α-alumina (R$\bar{3}$c), N replacing O ($\mathrm{N_{O}}$), in the q = -1 charge state; r²SCAN; interatomic separation r(N-Al) for the 2 Al atoms closest to N 1.82 Å; k$_{stretch}$(N–Al) for the 2 nearest Al atoms 13.8 eV/Å²; distance from N to each of its 3rd to 4th closest Al neighbors 1.89 Å; k$_{stretch}$(N–Al) for the 3rd–4th nearest Al 8.1 eV/Å²
reaction CF$_{3}$CHFCF$_{3}$(g) + e⁻ → CF$_{3}$CHF(g) + CF$_{3}$⁺(g) + 2e⁻, parent molecule: 1,1,1,2,3,3,3-heptafluoropropane; r2SCAN-D4//ωB97X-D3(BJ); thermochemical onset at 0 K 12.72 eV